{"formula": "WGa3Al3O12", "sg": "R3", "xc": "PBEsol", "V/N [Å^3/atom]": 10}
{"formula": "RbInCu2O4", "sg": "Amm2", "xc": "PBE+D3", "V/N [Å^3/atom]": 14}
{"formula": "Cu2Al3", "sg": "P-3m1", "case": "-1.6% biaxial strain in the (0001) plane", "xc": "PBE", "lowest optical-branch frequency at the BZ center (negative for an imaginary mode) [cm⁻¹]": 130.4}
{"formula": "MnTiBa2O6", "sg": "Fm-3m", "xc": "PBEsol", "remark": "not the ground state; doubtful", "directional harmonic mean hole mass ⟨1/m_h*⟩⁻¹ [m0]": 3.814}